Computed values

1. LiZrPdIn (space group F-43m): PBE0 theoretical band gap 1.44 eV